Calculated properties

Q: What does DFT (r2SCAN) give for I trapped at a vacancy in molybdenum (Mo) [Im-3m] (remark: not checked against measurements; the small cell strains the interstitial, raising its energy)?
A: The log₁₀(N_vac/N_host) for a trapped I fraction of 0.5 at T = 100 °C is -141.6, the log₁₀(N_vac/N_host) for a trapped I fraction of 0.5 at T = 400 °C is -78.2 and the log₁₀(N_vac/N_host) for a trapped I fraction of 0.5 at T = 800 °C is -48.9.

Task: estimate the DFT (PBEsol) result for cation-codoped polar orthorhombic ZrO2 containing Ba (3.12% of cation sites) and Mo (3.12% of cation sites) (unstressed, one Zr30BaMoO64 special quasi-random structure, single-domain, long axis labelled 1, positive 3 along the polarization relative to the fluorite parent phase) (remark: not checked against measurements).
Answer: e33 piezoelectric coefficient -2.00 C/m², e31 piezoelectric coefficient -2.70 C/m², e32 piezoelectric coefficient -1.98 C/m², e15 piezoelectric coefficient -0.32 C/m² and e24 piezoelectric coefficient 0.91 C/m²

Task: estimate the hybrid DFT (HSE06) result for Te on Si's site next to a vacancy of Si in diamond cubic Si [Fd-3m] (in its lowest form at each charge).
Answer: lowest principal value of the elastic dipole tensor for q = +1, EF = E_VBM (positive = expansive) -15.7 eV, intermediate principal value of the elastic dipole tensor (positive = expansive) for charge state +1, Fermi level at the VBM 0.9 eV and largest principal value of the elastic dipole tensor in charge state +1 with the Fermi level at the VBM (positive for lattice expansion) 5.2 eV

Task: estimate the DFT (r2SCAN) result for an O atom (bonded to 2 In, 1 Ga and 1 Zn; 3.75 Å from the defect) at interstitial H (charge -1; as a hydroxyl; nearest metals Zn at 2.4 Å, Zn at 2.4 Å, Zn at 2.5 Å, Zn at 2.8 Å and In at 2.9 Å) in amorphous In-Ga-Zn-O (In:Ga:Zn = 1:1:2) (remark: not checked against measurements; a learned potential made the glass; it may ionize in a larger cell; metals trap two of the electrons, and in HSE06 such forms are almost never as stable as charge +1; includes a lasting rearrangement of the glass; without the cell's charged background, about 0.2 eV higher per unit of positive charge; with the core hole its sign may differ).
Answer: ΔEB(O 1s, initial state) with respect to the pristine-film O average 0.07 eV and ΔEB(O 1s, initial state) with respect to the same site in the defect-free cell 0.01 eV

Q: What does ωB97M-V//ωB97X-D3(BJ) give for an intermediate of the gas-phase protolysis W(NH2)2Cl4 + NH3 → W(NH2)3Cl3 + HCl (singlet, whose only reacting bonds are the old H-N and the new W-N) (remark: not checked against measurements)?
A: The H(298 K) − ΣH(free reactants, 298 K) is -23.9 kJ mol⁻¹.

Task: estimate the DFT (r2SCAN) result for a Ga atom (bonded to 5 O at 1.82 to 2.13 Å) in a-InGaO (In:Ga = 1:5) (sample 5, generated by quenching, no defect introduced) (remark: such values missed their lab check; a learned potential made the glass).
Answer: quadrupole interaction constant C_Q of the ⁷¹Ga nucleus -20.2 MHz and quadrupole asymmetry parameter η 0.16

Task: estimate the RPBE on r²SCAN geometries result for vacancy-mediated migration of Cd in zirconium boride (ZrB2) [P6/mmm] (substitutional on the Zr site, paired with V_Zr) (remark: the same calculation in r2SCAN missed its lab check; may not be converged with the cell's size).
Answer: activation energy of diffusion at a fixed vacancy concentration 4.94 eV

Task: estimate the optB88-vdW//rev-vdW-DF2 result for the reaction N2O* → NO* + N* on Rh(111) precovered with 2.5 Me-amd per nm² (1.57 nm² cell, Me-amd: N,N'-dimethylacetamidinate) (remark: the same calculation in rev-vdW-DF2 missed its lab check on clean surfaces' barriers).
Answer: activation energy from the adsorbed reactant 0.30 eV, reverse activation energy relative to the separately adsorbed products 2.03 eV and saddle-point energy with respect to the gaseous reactant -0.69 eV

Q: What does r²SCAN ΔSCF on HSE06 geometries give for a Si atom (bonded to 4 Si at 2.33 to 2.47 Å; 4.1 Å from the defect's centre; 5.2 Å into the Si from the interface) at interstitial H (charge -1; 7.4 Å into the Si from the interface) in a stack of (001)Si/Si4O5N2 structure (remark: atoms' shifts narrowly missed their lab check; one small model of the interface; the frozen core made Si's shifts 12% too large in test molecules)?
A: The Si 2p binding energy shift with respect to the same atom without the defect is -0.71 eV.

Task: estimate the PBEsol on HSE06 geometries result for vanadium (V, which isn't a vacancy) on Ga's site in InGaZnO4 [P2/m] (Ga and Zn ordered in rows, charge 0, spin 1, about Cs symmetry, nucleus: V with 5 O at 1.89 to 2.14 Å, part of the defect and with the most spin) (remark: transition-metal guests' couplings missed their lab check; the orbital term is left out, and may be large).
Answer: ⁵¹V isotropic HFCC -92.1 MHz and vanadium-51 axial hyperfine parameter b (with A∥ = a + 2b) 32.1 MHz

Q: What does RPBE//r²SCAN+rVV10 give for the reaction WF6 → WF5* + F* (dissociative adsorption) on bare Cu2O(111) (1.24 nm² cell) (remark: not checked against measurements; this state isn't the lowest in HSE06)?
A: The reaction energy referenced to the separated reactants, for the most favourable site found is -1.01 eV.

Q: What does optB88-vdW//rev-vdW-DF2 give for Al(CH3)2 adsorbed on Al-terminated Al3Ti(110) precovered with 3.6 N(CH3)2 per nm² (1.4 nm² cell) (remark: the same calculation in rev-vdW-DF2 missed its lab check on clean surfaces; the layer rearranges into a higher form than its reference, and a lower one may exist; an adsorbed state may be short-lived)?
A: The E_form (ref. Al(s), CH4(g), H2(g)) is 0.71 eV and the adsorption energy penalty vs. the clean surface (positive = weaker binding) is 0.37 eV.

Task: estimate the HSE06 on r²SCAN geometries result for zirconium oxide (ZrO2) [P2_1/c] (baddeleyite-type, a < b < c setting, β = 99°, fully relaxed uniaxial tension in the [100] direction) (remark: on a coarse k-mesh that may miss the band edges).
Answer: band gap at the r2SCAN maximum stress 4.51 eV

Task: estimate the DFT (r2SCAN) result for Mg replacing Al next to Zn replacing Al in aluminium nitride (AlN) (ground-state configuration in each charge state) (remark: not checked against measurements).
Answer: defect relaxation volume for q = 0 7.9 Å³, rate of change of formation energy with (001) in-plane biaxial tensile strain at charge 0 -215 meV/%, dE_f/dε for uniaxial stress ∥ [100] (ε > 0 in tension, q = 0, min. over orientations) -110 meV/% and dE_f/dε for uniaxial stress ∥ [100] (ε > 0 in tension, q = 0, max. over orientations) -60 meV/%

Q: What does DFT (r2SCAN) give for a Ga atom (bonded to 6 O at 1.95 to 2.05 Å) in amorphous In-Ga oxide (In:Ga = 1:2) (defect-free, quenched sample 4) (remark: such values missed their lab check; a learned potential made the glass)?
A: The quadrupole interaction constant C_Q of the ⁷¹Ga nucleus is 10.0 MHz and the quadrupole asymmetry parameter η is 0.35.

Task: estimate the PBEsol on r²SCAN+rVV10 geometries result for perovskite-phase BaTiO3 with In occupying 1 of the Ti sites and F occupying 1 of the O sites in 8 formula units (minimum-energy configuration among those sampled, fully optimized, P1 symmetry, a ≤ b ≤ c in pseudocubic notation) (remark: this method missed its lab check).
Answer: clamped-ion permittivity ε∞,a 5.59, ion-clamped dielectric constant along b 5.46 and ε^∞_cc 5.32

Q: What does hybrid DFT (HSE06) give for Cu on Ge's site in diamond-cubic Ge [Fd-3m] (at the measured lattice, charge -1, spin 1, about C3v symmetry) (remark: the ground state is unsure; probably depends on the cell's size; sensitive to the k-mesh)?
A: The summed spin population Σρ(Cu) is 0.29 electrons and the summed spin population Σρ(Ge) is 1.71 electrons.

Q: What does hybrid DFT (HSE06) give for Ca on Ga's site next to In on Ga's site in wurtzite GaN [P63mc] (charge +1, spin 1, about Cs symmetry, nucleus: Ga with 4 N at 1.91 to 1.99 Å, 1.99 Å from the atom with the most spin, mean of 2 alike)?
A: The CQ(⁶⁹Ga) is 26.0 MHz, the η is 0.60, the Voronoi spin population of the atom is -0.005 electrons, the atomic s spin population ρs (PAW sphere) is -0.005 electrons, the site-projected net spin of p character (PAW sphere) is -0.010 electrons and the atomic d spin population ρd (PAW sphere) is 0.009 electrons.

Q: What does r²SCAN+rVV10 give for hydroxylated, reconstructed tetragonal SrTiO3(001) with a SrO termination, twofold Sr-bridging OH and lattice OH, after adsorbing 0.8 HF per nm² (in-plane supercell area: 1.21 nm2) (remark: a rebuilt layer, which a real surface needn't reach)?
A: The ⟨q_Bader⟩ before modification, surface Sr sites taking up 1 added F is 1.63 e, the mean Bader charge of surface Sr bonded to 1 added F, after modification is 1.65 e, the initial mean bond distance to back-bonded O neighbours, intact bonds, for surface Sr that takes up 1 added F is 2.606 Å and the post-modification average Sr–O back-bond distance (unbroken bonds) at surface Sr sites with 1 added F is 2.647 Å.

Q: What does r²SCAN+rVV10 give for the band of the N-Si stretch of SiH bonded to two N and O (mixed with the symmetric N-C stretch of CH3 bonded to N; one mode per cell) at the reacting site after the step Hf-O-H* + SiH(NMe2)3 → Hf-O-SiH(NMe2)2* + HNMe2 (earlier: HfCl4 binds at O-H and loses Cl as HCl, then H2O replaces the grafted group's Cl with OH, releasing HCl (three times)) on α-cristobalite SiO2(101) slab bearing 4.9 single silanols (≡Si-OH) per square nanometer of surface (slab model with a cell area of 1.6 nm²) (remark: the product may have lower forms)?
A: The mean bond length ⟨r⟩ of the stretching bonds is 1.804 Å, the k∥ (Cartesian, interatomic, along the bond) is 12.5 eV/Å² and the contribution of the assigned motion to the band is 36 %.

Task: estimate the DD-PBE0 on HSE06 geometries result for Al replacing Hf next to Y replacing Hf in hafnium zirconate (HfZrO4) [Pc] (polar orthorhombic phase, Hf and Zr in alternate (001) planes, charge -1, spin 1/2, about C1 symmetry, nucleus: Hf with 7 O at 2.06 to 2.22 Å, 3.63 Å from the atom with the most spin) (remark: this charge is never the stable one; the isotropic part lacks core polarization).
Answer: ¹⁷⁷Hf Fermi contact hyperfine interaction -8.25 MHz and ¹⁷⁷Hf dipolar HFC A_dip (A∥ = A_iso + 2A_dip) 0.29 MHz

Q: What does ωB97X-D3(BJ) give for the gas-phase addition Ta((CH3)3CN)(N(CH3)2)3 + SiH2Cl2 → Ta(SiH2ClNC(CH3)3)(N(CH3)2)3Cl?
A: The Hirshfeld charge at the Ta center of the product is 0.69 e and the Hirshfeld charge at the Si center of the product is 0.34 e.

Q: What does LAK on r²SCAN geometries give for a Zn atom (bonded to 5 O; to 4 O without the defect; 2.45 Å from the defect) at interstitial H (charge -1; as a hydroxyl; nearest metals Zn at 2.5 Å, Ga at 2.5 Å, Zn at 2.5 Å, Ga at 2.7 Å and Zn at 3.0 Å) in amorphous In-Ga-Zn oxide (In:Ga:Zn = 1:3:6) (remark: such values missed their lab check; a learned potential made the glass; metals trap two of the electrons, and in HSE06 such forms are almost never as stable as charge +1; includes a lasting rearrangement of the glass)?
A: The nuclear quadrupole coupling constant C_Q of ⁶⁷Zn is 22.0 MHz.

Task: estimate the B3LYP-D4/C-PCM result for Si nitride Si-N scission by H3PO4 (Si(NH2)3-NH2 cluster, aqueous phase) (1 extra explicit H2O, 1 M etchant, associative mechanism) (remark: this method missed its lab check; ωB97M-V's Si-N barriers are far below those from measured etch rates).
Answer: Gibbs energy change at 25 °C on going from the structure at the foot of the ωB97M-V barrier to the one at its top 34.6 kJ mol⁻¹